DFT results

ZrFe4Al8 (space group No. 139)
functional: r²SCAN
shear modulus: 95 GPa
Young's modulus: 228 GPa

Ta5GaB2 (space group No. 140)
functional: r²SCAN
shear modulus: 156 GPa
Young's modulus: 384 GPa

Cu7Au (space group Fm-3m)
functional: r²SCAN
shear modulus: 54 GPa
Young's modulus: 146 GPa

brannerite-type MnV2O6 (space group No. 12)
functional: r²SCAN+U
shear modulus: 47 GPa
Young's modulus: 117 GPa

Nb2VC2 (space group No. 12)
functional: r²SCAN
shear modulus: 132 GPa
Young's modulus: 334 GPa

InGaAl2O6 (space group No. 8)
functional: r²SCAN
shear modulus: 79 GPa
Young's modulus: 206 GPa

TiZn2Ge (space group No. 123)
functional: r²SCAN
shear modulus: 70 GPa
Young's modulus: 176 GPa

kappa-Hf9W4Co
functional: r²SCAN
shear modulus: 61 GPa
Young's modulus: 161 GPa

Nb2MoRu (space group No. 225)
functional: r²SCAN
shear modulus: 108 GPa
Young's modulus: 282 GPa

ScCoGe2 (space group No. 55)
functional: r²SCAN
shear modulus: 77 GPa
Young's modulus: 190 GPa

Sn2Te3 (space group No. 166)
functional: r²SCAN+rVV10
shear modulus: 9 GPa
Young's modulus: 24 GPa

LiCa2Cu2 (space group No. 65)
functional: GGA-PBEsol
shear modulus: 15 GPa
Young's modulus: 40 GPa